First-principles data

Crystal	System	Method	Remark	Energy with respect to the bulk monoclinic (P21/c) phase and isolated H₂O at 0 K [meV per cation]
unsupported 5-cation-layer Hf₀.₅Zr₀.₅O₂ (1̄11) slab cleaved from the monoclinic P21/c phase	hafnium and zirconium occupying alternate planes, 3 H₂O added to each face of the 44 Å² cell	PBEsol on r²SCAN+rVV10 geometries	not checked against measurements	-54.1